Simulation summary

Ti₂GaN(101̄1) [P6₃/mmc]/Ta₄AlC₃(0001) [P6₃/mmc] interface by r²SCAN+rVV10 => work of separation 4.06 J m-2, shortest nearest-neighbour distance across the interface 2.24 Å, Φ(Ti₂GaN) − Φ(Ta₄AlC₃) -0.942 eV